First-principles data

Ni3K2Si5O14 (space group P-1) | r2SCAN | net spin moment 0.25 μB per atom
Al2Ni3 (space group P4/mmm), biaxially strained by +2.25% in the (001) plane, cell otherwise fixed | PBE (remark: doubtful) | largest local spin magnetic moment μ_spin 0.221 Bohr magnetons